Computed values

monoclinic Hf2O8SiTi (#6) by MACE-MPA-0 (machine-learned potential) (remark: doubtful: the cell and its end members may not have kept one structure) → ΔH_mix relative to HfTiO4 (P21/m) and HfSiO4 (P21/m) 42.69 meV atom⁻¹